First-principles data

| crystal | theory | remark | calculated gap with tail states [eV] |
|---|---|---|---|
| amorphous InGaZnO4 (cooled at 270 K/ps) | DD-PBE0 | a learned potential made the glass; larger cells give narrower gaps | 3.40 |